Simulation summary

We ran r2SCAN+D3(BJ) on GeSSe in No. 59 (4:4 superlattice) and found that its mean distance from Se to its 2 nearest neighbours is 2.357 Å.